First-principles data

a learned potential (on structures that it relaxed and DFT didn't) predicts that tetragonal Mo3Si4 [I4/mmm] (ion: Si, by: vacancy, directions: 1) has an activation energy for silicon migration by the vacancy mechanism along the most favourable path, from a machine-learned interatomic potential of 0.82 eV.